DFT-HSE06 predicts that ScAuSn in Pnma, #62 (remark: doubtful: it includes the strain energy of another functional's geometry) has a relative energy E_rel (reference: P-62m structure) of 15.19 meV atom⁻¹.
r2SCAN+D3(BJ) gives CaAs in Fm-3m, #225 (remark: doubtful: it includes the strain energy of another functional's geometry) a relative energy E_rel (reference: P-62m structure) of 374.5 meV atom⁻¹.